Calculations on the (001) surface of Ir2Ti2La in I4/mmm (outermost layer half a plane of La, subsurface Ir) with r²SCAN yield an outer atoms move out from slab middle (La) of -0.23 Å.